Calculated properties

[DFT (PBEsol)] trigonal GaAlNP (P3m1), (11-20) surface, 8.7 Å thin film: surface energy = 0.47 J/m2